Computed values

| Crystal | Space group | System | Method | Strain energy E_s [meV atom⁻¹] | Average in-plane normal stress (+ tensile, − compressive) [GPa] |
|---|---|---|---|---|---|
| monoclinic RuIrO4 | P21/c | -3% biaxial strain in the (001) plane | MACE-MPA-0 (machine-learned potential) | 26.39 | -14.17 |